Calculations on ordered PtSi$_{0.75}$Ge$_{0.25}$ (Pm, no. 6) (under uniaxial strain of -1% in the [001] direction) with PBEsol yield a mean density of states in a window of roughly ±0.2 eV centred on E$_F$ of 0.230 states/eV per atom, an E$_{strained}$ − E$_{unstrained}$ of 0.856 meV/atom and a uniaxial stress (tension positive) of -1.795 GPa.
With optB86b-vdW, we obtain for WRh$_3$ (P6$_3$/mmc, no. 194) a mean density of states in a window of roughly ±0.4 eV centred on E$_F$ of 0.723 states/eV per atom.